Calculated properties

With PBE, we obtain for a (10-10) slab of InNaO2 [R-3m, #166] (5.7 Å thick) a surface energy σ of 1.43 J/m2.